Computed values

Within PBEsol, Sc4Zr5 (I4/mmm) is found to have an average volume per atom of 22.6 Å^3/atom.
An In$_\text{Ta}$ center (next to 6 S) in WTaS$_{3}$Se (P1, #1) (1 in every 4 substituted) was studied in LDA (remark: doubtful: the cells may differ in a second way, such as a distortion that only some of them made, so their differences needn't come from the stated change), where its density of states within about 0.4 eV of the Fermi energy equals 0.471 states/eV per atom.